Calculated properties

the reaction BF* + H* → HF* + B* on W(110) | RPBE//rev-vdW-DF2 (remark: only an estimate, as no saddle converged) | activation energy E<sub>a</sub> (reference: reactants adsorbed separately): 2.51 eV
formation of C<sub>2</sub>H<sub>6</sub>* and Zn* from Zn(C<sub>2</sub>H<sub>5</sub>)* and H* on Co(0001) | RPBE//rev-vdW-DF2 | activation energy E<sub>a</sub> (reference: reactants adsorbed separately): 1.77 eV
reaction Ir(acac)2* + H* → Ir(acac)* + Hacac* on Al/Ir-terminated IrAl(110), Hacac: acetylacetone (enol), acac: acetylacetonate | r2SCAN+rVV10//rev-vdW-DF2 (remark: the same calculation in rev-vdW-DF2 missed its lab check; the barrier may be far too high, as the path may not begin at the reactant's lowest pose; DFT didn't follow the whole path) | activation energy E<sub>a</sub> (reference: reactants adsorbed separately): 2.47 eV
surface reaction Rh(CH<sub>2</sub>CHCH<sub>2</sub>)(ads) + O(ads) → Rh(ads) + CH<sub>2</sub>CHCH<sub>2</sub>O(ads) on Rh(111) | rev-vdW-DF2 (remark: this method missed its lab check; the saddle is only one stage's, and another may be higher; DFT didn't follow the whole path) | activation energy E<sub>a</sub> (reference: reactants adsorbed separately): 1.69 eV
formation of Al(CH<sub>3</sub>CH(CH<sub>2</sub>)CH<sub>3</sub>)3Br* and TiBr<sub>3</sub>* from Al(CH<sub>3</sub>CH(CH<sub>2</sub>)CH<sub>3</sub>)3* and TiBr<sub>4</sub>* on the Al termination of γ-TiAl(110) | r2SCAN+rVV10//rev-vdW-DF2 (remark: the same calculation in rev-vdW-DF2 missed its lab check; the energy of spin polarization is rev-vdW-DF2's; the saddle is only one stage's, and another may be higher; DFT didn't follow the whole path; the slab's lower magnetic state isn't used) | activation energy E<sub>a</sub> (reference: reactants adsorbed separately): 0.79 eV
conversion of adsorbed CHCCHCCHCHO and adsorbed oxygen into adsorbed CHCCHCCHCO and adsorbed OH on Ru(0001) | rev-vdW-DF2 (remark: this method missed its lab check) | activation energy E<sub>a</sub> (reference: reactants adsorbed separately): 1.54 eV
the reaction H2O* + O* → 2 OH* on Si-terminated tetragonal MoSi2(112) precovered with 14.5 O per nm², 1.24 nm² cell | r2SCAN+rVV10//rev-vdW-DF2 (remark: the same calculation in rev-vdW-DF2 missed its lab check on clean surfaces' barriers; the surface itself rearranges; the layer has a lower arrangement that the search missed; the layer rearranges into a lower form than its reference; may include a further rebuilding of the surface) | activation energy E<sub>a</sub> (reference: reactants adsorbed separately): 0.14 eV
reaction MoHCp(CO)3* + O* → MoH(cyclo[CCHCHCHCH])(CO)3* + OH* on Mo(110) | rev-vdW-DF2 (remark: this method missed its lab check; a much lower path may exist) | activation energy E<sub>a</sub> (reference: reactants adsorbed separately): 3.01 eV
step in which adsorbed TaF<sub>5</sub> and adsorbed AlH<sub>3</sub> react to give adsorbed AlH<sub>3</sub>F and adsorbed TaF<sub>4</sub> on Al-terminated Al<sub>3</sub>Ta(110) | rev-vdW-DF2 (remark: this method missed its lab check) | activation energy E<sub>a</sub> (reference: reactants adsorbed separately): 0.41 eV
conversion of adsorbed CHCHCHCCHO and adsorbed oxygen into adsorbed CCHCHCCHO and adsorbed OH on Ir(111) | optB88-vdW//rev-vdW-DF2 (remark: the same calculation in rev-vdW-DF2 missed its lab check) | activation energy E<sub>a</sub> (reference: reactants adsorbed separately): 1.48 eV
the reaction CH3C(CH)NC* + O* → CH3C(C)NC* + OH* on Ni(111) | RPBE//rev-vdW-DF2 | activation energy E<sub>a</sub> (reference: reactants adsorbed separately): 1.22 eV
HfCl<sub>4</sub> + H → HfCl<sub>3</sub> + HCl reaction with all species adsorbed on Hf/N-terminated HfN(100) | RPBE//rev-vdW-DF2 (remark: the program warned about an electronic state; freeing the products takes more than this barrier; probably too high; only an estimate, as no saddle converged; a reactant or product has no intact minimum) | activation energy E<sub>a</sub> (reference: reactants adsorbed separately): 2.91 eV
NH<sub>3</sub> + O → NH<sub>2</sub> + OH reaction with all species adsorbed on Al/Sc-terminated Al<sub>3</sub>Sc(111) | RPBE//rev-vdW-DF2 | activation energy E<sub>a</sub> (reference: reactants adsorbed separately): 1.37 eV
reaction NH* + O* → OH* + N* on N-terminated ε-TaN(10-11) | rev-vdW-DF2 (remark: this method missed its lab check; a much lower path may exist) | activation energy E<sub>a</sub> (reference: reactants adsorbed separately): 2.12 eV
formation of CH<sub>3</sub>CH(CH<sub>3</sub>)CH<sub>3</sub>* and TiCl<sub>3</sub>* from Ti(CH<sub>3</sub>CH(CH<sub>2</sub>)CH<sub>3</sub>)Cl<sub>3</sub>* and H* on the Al termination of Al<sub>3</sub>Ti(110) | r2SCAN+rVV10//rev-vdW-DF2 (remark: the same calculation in rev-vdW-DF2 missed its lab check) | activation energy E<sub>a</sub> (reference: reactants adsorbed separately): 0.81 eV
the reaction Al(CH3)2Cl* + CuCl* → Al(CH3)2Cl2* + Cu* on Al-terminated θ-CuAl2(001) | rev-vdW-DF2 (remark: this method missed its lab check; further bonds break past the saddle) | activation energy E<sub>a</sub> (reference: reactants adsorbed separately): 0.55 eV